First-principles data

Ba2Al7Sn (P-4m2, tetragonal) by r²SCAN → atomic volume 24.6 Å^3/atom
InGa3N4 (Pmm2, orthorhombic), at 16 GPa by PET-OMat-S+D3(BJ) (machine-learned potential) → atomic volume 11.5 Å^3/atom